Sr$_2$PdTl (Fm$\bar{3}$m, No. 225)
functional: DFT-PBE
crystal density: 6.66 g cm⁻³
formation energy with respect to competing phases: 133 meV atom⁻¹
cohesive energy E$_c$: 2.62 eV/atom
total DOS at the Fermi energy: 0.83 per eV per atom

CuMoO$_4$ (I4$_1$/a, No. 88)
functional: DFT (r2SCAN)
crystal density: 5.41 g cm⁻³
formation energy with respect to competing phases: 124 meV atom⁻¹
cohesive energy E$_c$: 5.01 eV/atom